First-principles data

| Compound | Symmetry | System | measured | Method | Remark | Calculated Eg [eV] |
|---|---|---|---|---|---|---|
| orthorhombic BiSb₃Ti₂ | Fmm2 | - | - | r2SCAN+rVV10 | - | 0.00 |
| monoclinic CdI₂O₂Sr₂ | C2/m | - | - | RS-DDH | - | 4.60 |
| monoclinic Ge₃N₈Si₃ | C2 | cell parameters taken from Sn₃Si₃N₈ | - | TASK | - | 2.51 |
| tetragonal ClFNa | I4/mmm | +1.6% biaxial strain parallel to (110), zero out-of-plane strain | - | HSE06 | - | 3.64 |
| rhombohedral CrLa₂MgO₆ | R3̄ | under biaxial strain of +1.6% in the (0001) plane | - | PBEsol+DMFT | - | 0.00 |
| InSeF | C2/m | - | - | vdW-DF-cx | - | 0.91 |
| monoclinic GaSbSe | Cm | at a pressure of 2 GPa | - | mTASK | - | 1.97 |
| triclinic C₆H₁₄N₄O₄Se₂ | P1̄ | - | - | RS-DDH | - | 4.74 |
| trigonal Al₄Co₃Ni | P3m1 | - | - | PBEsol | - | 0.00 |
| monoclinic MgSb₄Sr₄Zn | Cm | - | - | HSE06 | - | 1.18 |
| trigonal GeInTe₃ | P3̄1m | - | - | HSE06 | - | 0.92 |
| monoclinic ClHNiO | Cm | magnetic ordering: 120° spiral | - | PBEsol | doubtful | 0.91 |
| orthorhombic TaSe₂ (tantalum diselenide) | Fmm2 | under biaxial strain of -1% in the (010) plane | unstrained TaSe2 (2H, P63/mmc): band gap = 0 eV (a metal, no gap) | HSE06+D3(BJ) | - | 0.00 |
| Mg4Sn3 | Immm | - | - | HSE06 | - | 0.00 |
| trigonal Cl₆K₂LiTi | P3̄m1 | - | - | HSE06 | - | 2.54 |
| monoclinic Ag₄Cd₂OSSn₂Te₆ | Cm | - | - | HSE06 | - | 0.23 |
| ScZrCoSi2 | C2/m | - | - | HSE06 | - | 0.00 |
| La4Pt2Pd2As3P | C2 | +2% biaxial strain in the (001) plane, other dimensions held | - | HSE06 | - | 0.00 |
| LaYRu2CSi2 | Cm | - | - | HSE12 | - | 0.00 |
| Ti4C3O | R-3m | - | - | HSE06 | - | 0.00 |
| tetragonal AuFSrTe | P4/nmm | - | - | LDA | - | 0.52 |
| orthorhombic CrAs₂ (chromium diarsenide) | Pnn2 | at a pressure of 10 GPa | - | r2SCAN | doubtful: the gap is so narrow that the bands may be crossed or inverted | 0.04 |
| CrPt5 | Pm | - | - | HSE06 | - | 0.00 |
| SiO2 | C2/m | - | SiO2 (phase not stated): band gap = 9.0 eV (indirect) | HSE06 | - | 7.34 |